Crystal  Symmetry  Functional  Shear modulus (Hill average) [GPa]  Young's modulus (Hill average) [GPa]  Elastic constant C11 [GPa]  Elastic constant C12 [GPa]  Elastic constant C13 [GPa]  Elastic constant C33 [GPa]
Zn₄Mg₃STe₆  R3m  MACE-MPA-0 (machine-learned potential)  17.58  46.50  71.90  31.73  26.12  80.94